Task: estimate the LDA (VWN) result for GdSH (P-6m2).
Answer: hole effective mass (harmonic mean over directions) 0.144 m_0 and largest on-site spin moment 6.958 μ_B